First-principles data

BiRhTe in P21/c, (001) surface
functional: r2SCAN+rVV10
E_vac − EF: 4.6 eV

inverse perovskite Ba3PbO(211) surface
functional: DFT-PBE
E_vac − EF: 2.2 eV

β-PdCu(211) surface
functional: DFT-r2SCAN
E_vac − EF: 4.8 eV

DyIrSi(201) surface in Pnma
functional: DFT-r2SCAN
E_vac − EF: 3.6 eV

LaIrSi2 in Cmcm, (111) surface
functional: DFT-r2SCAN
E_vac − EF: 3.9 eV

LuHfH4(101) surface in P4/mmm
functional: r2SCAN+rVV10
E_vac − EF: 3.2 eV

CaAc3(110) surface in Pm-3m
functional: DFT-PBE
E_vac − EF: 2.8 eV

ThCr2Si2-type BaNi2As2(103) surface, non-spin-polarized
functional: DFT-PBE
E_vac − EF: 3.6 eV